DFT results

crystal & system & method & result \\
\hline
complex of Ru(SiCl3)F4 with SiCl3F resulting from gas-phase silyl group transfer between RuF5 and Si2Cl6 & spin multiplicity 4 & ωB97X-D3(BJ) & Si-F distance (bond that the reaction forms) 1.58 Å; Si-F Mayer bond order (bond that the reaction forms) 1.14 \\
transition state for the gas-phase silylation reaction SiF4 + Si2Cl6 → SiCl3SiF3 + SiCl3F & reaction path with 2S+1 = 1 & ωB97X-D3(BJ) & Si-F distance (breaking bond) 1.73 Å; Si-F Mayer bond order (breaking bond) 0.68; Si-Si distance (breaking bond) 2.85 Å; Si-Si Mayer bond order (breaking bond) 0.45; Si-Si distance (forming bond) 2.78 Å; Si-Si Mayer bond order (forming bond) 0.45 \\
third transition state in the aqueous cleavage of the Si-F bond of Si(OH)3-F by water & 6 further explicit waters, in pure water, associative path; at this point: Si-F breaks & B3LYP-D4/C-PCM & Si-F distance (bond to the leaving group) 2.307 Å; magnitude of the imaginary frequency 173 cm-1 \\